Computed values

Within DFT (r2SCAN), Y10PdAl3 intermetallic in P63/mmc is found to have an avg. Bader charge (Y) of 0.99 e, an avg. Bader charge (Pd) of -2.87 e and an avg. Bader charge (Al) of -2.12 e.

Within DFT (r2SCAN), Ir2TaSi (iridium tantalum silicide) in Cmcm is found to have an avg. Bader charge (Ir) of -1.36 e, an avg. Bader charge (Ta) of 1.65 e and an avg. Bader charge (Si) of 1.07 e.